First-principles data

At the DFT (r2SCAN) level, diffusion of the substitutional Mg–Al-vacancy pair along the Σ3 (112)[1-10] STGB of CsCl-type IrAl (remark: not checked against measurements) shows a segregation energy relative to the same defect in bulk IrAl (negative = favourable) of 0.32 eV.